compound; space group; system; method; density of states within about 0.2 eV of the Fermi energy [states/eV per atom]
KAgF5; C2/m; -; mBEEF; 0.073
ZrIrP (10-10); P-62m; d_slab = 11.0 Å; DFT (r2SCAN); 0.369
ZrAgAl (11-20); P-6m2; d_slab = 9.0 Å; DFT (r2SCAN); 0.887
Zr3RuRh2 (10-10); P-3m1; d_slab = 15.9 Å; hybrid DFT (HSE06); 0.603